DFT results

LDA on r2SCAN+rVV10 geometries predicts that a free-standing (001) film of 5 cation layers cut from non-polar orthorhombic (Pbcn) ZrO2 (indexed on a 5.0 × 5.6 × 5.2 Å cell, bare) (remark: not checked against measurements; the Pbcn crystal isn't quite a minimum) has an E_surf (mean of both faces) of 1.8 J/m2, a total energy relative to the bulk m-phase (P21/c) of 814.8 meV per cation and an abs. face-to-face vacuum-level offset of 1.06 eV.

r2SCAN+rVV10//rev-vdW-DF2 predicts that formation of cyclo[CH(SiCl)CHCHCHCH]* and Cl* from cyclo[CH(SiCl₂)CHCHCHCH]* on the CoSi₂(110) facet with Co/Si termination (remark: not checked against measurements) has a reaction energy with each species adsorbed separately of 0.13 eV.

r2SCAN+rVV10 gives polar orthorhombic (Pca21) Hf₀.₅Zr₀.₅O₂ with Ce on 6.25% of the cation sites ((001) film at 0% biaxial strain, one quasi-random Hf15Zr15Ce2O64 cell) a cell volume per cation of 33.99 Å^3, a ⟨δ_polar⟩ of the anions from fluorite sites of 0.279 Å and an average biaxial film stress σf (compressive negative) of 0.0 GPa.

r2SCAN+rVV10 gives wurtzite Al0.83Sc0.17N with In on 8.33% of the cation sites (stress-free, one quasi-random Al36Sc8In4N48 cell) an average Born effective charge of Al perpendicular to the c axis of 2.60 e, a Z*33(Al), mean, with axis 3 along c of 2.72 e, an average Born effective charge of In perpendicular to the c axis of 2.61 e, a Z*33(In), mean, with axis 3 along c of 2.88 e, an average Born effective charge of Sc perpendicular to the c axis of 2.98 e and a Z*33(Sc), mean, with axis 3 along c of 3.25 e.

transition-state theory on rev-vdW-DF2//r2SCAN+rVV10 (no better than guessing on published processes) gives the initial uptake of bis(cyclopentadienyl)dimethylhafnium after the inhibitor (dimethylamino)trimethylsilane (100 Pa; a full layer wherever it stays) on bare W(110) versus amorphous Si₃N₄ with 4.3 NH₂ and 4.3 NH per nm² (precursor at 10 Pa) (remark: this method missed its lab check on sticking probabilities; first steps on ideal surfaces, not a film's selectivity; one patch of a glass that a learned potential made; the limits are for a further step that takes 1 s or no time; the slab has a lower form; this approach missed its lab check on selectivity; uptake on W(110) is rough) a lower bound on log10(r_uptake on W(110) / r_uptake on Si₃N₄) at 350 °C of -11.3 and an upper bound of log_10(r_W(110)/r_Si₃N₄), r = uptake rate, at 350 °C of -9.1.

HSE06 on r2SCAN+rVV10 geometries gives a slab model of the orthorhombic Pbcn HfO₂ (001) surface (free-standing, 8 cation layers) (indexed on a 4.9 × 5.7 × 5.2 Å cell, bare) (remark: not checked against measurements; the k-mesh can miss a band edge) a mean electron affinity χ of the two faces, referenced to the bulk conduction band minimum of 1.92 eV.

rev-vdW-DF2 gives hydrogen interstitial in the subsurface region of NiSi₂(111) (Si-terminated) (the most weakly bound atom of an adsorbed layer of 9.8 H atoms/nm² (5 per cell), with the others left on the surface, most stable site 2.58 to 5.16 Å deep) (remark: this method missed its lab check on pure metals) an energy with respect to surface-adsorbed H of 1.54 eV.

PBE0-D3(BJ)/SMD//B3LYP-D4 with no outer waters gives the aqueous conversion of [VO(C3H2O4)(OH)(H2O)2] (distorted octahedral, singlet, ligand bound by 2 carboxyl O) to [VO2(C3H3O4)(H2O)2] (trigonal bipyramidal, singlet, ligand bound by 1 carboxyl O, protonated at carboxyl O) (balanced by liquid water; ligand, in any protonation state: malonate) (remark: not checked against measurements) a ΔG⦵ at 25 °C of 3.0 kJ/mol.